crystal & symmetry & case & functional & Debye temperature from elastic constants [K] \\
\hline
CrReV8 & #12 & - & PBEsol & 364.1 \\
BaGe2Ni & #63 & constrained to the CaNiGe2 lattice & r²SCAN & 349.6 \\